First-principles data

crystal, space group, method, "E_mix (ref. CuInSe2 and CuInS2, both I-42d) [meV per atom]"
Cu2In2SeS3, C2, PBE0-1/3, 3.439